Calculated properties

Compound & Space group & System & Functional & Result \\
\hline
alpha-Sr2VO4 & I4/mmm & Pt substituting for V, 1 in 5 & DFT (PBEsol) & substitution energy 6.29 eV \\
ordered NbMoS$_{3.5}$Se$_{0.5}$ & Pm, no. 6 & neutral vacancy on the S sublattice ($\mathrm{V_{S}}$) (site 1 of 7), supercell of 24 atoms & rev-vdW-DF2 & electronic DOS in a window of about ±0.4 eV centered on the Fermi energy 0.506 states/eV per atom \\